Simulation summary

formula	symmetry	functional	remark	formation energy [eV per atom]	measured
RbZnScBr6	P312, trigonal	PET-OMAD-S (machine-learned potential)	-	-1.56	-
InGa3P2Sb2	P3m1	PET-OMat-S (machine-learned potential)	-	-0.18	-
InGa2SbAs4	Pmm2	r2SCAN+SOC	doubtful: it includes the strain energy of another functional's geometry	-0.14	-
MgSeO4	Cmcm	DFT-HSE06	doubtful: it includes the strain energy of another functional's geometry	-1.49	MgSeO4 (phase not stated): formation enthalpy -968.51 kJ/mol (298 K)
KZn4Sb3	P4/mmm, tetragonal	DFT-r2SCAN	-	-0.21	-
ZnSiF6	R-3	SevenNet-0 (machine-learned potential)	-	-2.80	-
La2GeSi	Pmc21	r2SCAN+SOC	-	-0.86	-
TiPt4	I4/m, tetragonal	r2SCAN+rVV10	-	-0.65	-
YPt2Ag3	Imm2, orthorhombic	DFT-PBEsol	-	-0.45	-
GaSi5	P-6m2, hexagonal	DFT-PBEsol	-	0.34	-
YScPt4Al2	P-6m2, hexagonal	PET-OMat-S (machine-learned potential)	-	-1.16	-
TiZn2	P-62m, hexagonal	SevenNet-0 (machine-learned potential)	-	-0.21	-